DFT results

formula & space group & functional & result \\
\hline
orthorhombic PtPd$_{5}$Ge$_{3}$ & Amm2 & r2SCAN meta-GGA & average distance between Pd and its 10 nearest neighbours 2.771 Å \\
monoclinic Al$_{2}$AuPd$_{3}$Mg$_{4}$ & C2 & r2SCAN meta-GGA & average distance between Pd and its 10 nearest neighbours 2.749 Å; average distance between Au and its 10 nearest neighbours 2.786 Å \\